Simulation summary

Compound & Space group & Case & Functional & Remark & Result \\
\hline
Sn7Ge9 & P1 & neutral Sn vacancy (site 6 of 7), 32-atom cell & r2SCAN & - & mean outward relaxation of the nearest neighbours around the defect -0.439 angstrom; maximum host-atom displacement 0.553 angstrom \\
hexagonal tungsten molybdenum chromium nitride (W2MoCrN4) & P-6m2 & neutral W vacancy defect, 32-atom supercell, referenced to the pure elements & r2SCAN & - & E_f -0.49 eV \\
orthorhombic rubidium lithium arsenide (Rb2LiAs) & Cmcm & (010) surface plane, 8.2 Å thick film & r2SCAN & - & E_vac − E_VBM 1.30 eV \\
Cr4CuTe8 & F-43m & - & r2SCAN & - & total magnetic moment per atom 0.83 μB/atom \\
cubic intermetallic ZrTiMoIr & F-43m & neutral H interstitial defect, 32-atom supercell & r2SCAN+SOC & - & electronic density of states near the Fermi level (within about 0.4 eV) 0.665 states/eV per atom \\
tetragonal Ba2Sr2S3O & I4/mmm & - & r2SCAN & - & computed E_gap 2.51 eV \\
Ag5BiTe6 & C2/m & neutral Te vacancy (site 2 of 2), 36-atom cell & r2SCAN & doubtful: the cells may differ in a second way, such as a distortion that only some of them made, so their differences needn't come from the stated change & electronic density of states near the Fermi level (within about 0.4 eV) 0.471 states/eV per atom \\
MAX-phase niobium gallium carbide(11-20) surface & - & 7.8 Å thick film & optPBE-vdW & - & electron work function 3.85 eV \\
monoclinic intermetallic Ba4PdAu & C2/c & - & PBEsol & - & electronic density of states near the Fermi level (within about 0.4 eV) 0.804 states/eV per atom; isotropic shear modulus μ (Hill approximation) 7.87 GPa; Hill Young's modulus E_H 19.97 GPa; polycrystalline Poisson's ratio ν (Hill average) 0.269; longitudinal wave velocity of the polycrystalline aggregate 2.154 km/s; shear sound speed (polycrystalline) 1.212 km/s \\
Sr2Ag3Zn & Fmmm & Na substituting for Sr (next to 8 Ag and 4 Zn), 1 in 12 & BEEF-vdW & doubtful: it includes the strain energy of another functional's geometry & substitution energy E_sub 0.95 eV \\
tetragonal intermetallic Ca2Ag(100) surface & I4/mmm & 3.7 Å thick film & HSE06 & - & electron work function 3.28 eV \\
hexagonal scandium nickel antimonide (ScNi2Sb) & P63/mmc & (10-10) surface plane, 7.2 Å thick film & HSE06 & doubtful: it includes the strain energy of another functional's geometry & surface energy γ 1.76 J/m² \\
orthorhombic LiBi3O4At2(110) surface & Amm2 & 7.9 Å thick film & HSE06 & - & computed E_gap 1.80 eV \\
triclinic tantalum copper germanide (Ta5Cu4Ge4) & P-1 & neutral antisite Ta on the Cu sublattice, 26-atom supercell, referenced to the pure elements & r2SCAN+SOC & doubtful: it includes the strain energy of another functional's geometry & E_f 1.40 eV \\
orthorhombic Al3As2Sb(010) surface & Pmn21 & 12.4 Å thick film & r2SCAN & - & conduction band minimum below the vacuum level 4.23 eV \\
orthorhombic Ag2TeSe4 & Pbam & As dopant on a Se site (2-fold site), on 1 of 16 sublattice sites & SevenNet-0 (machine-learned potential) & doubtful: it relaxed to a cell whose proportions differ from the given one's by over 8% & substitution energy E_sub 0.01 eV \\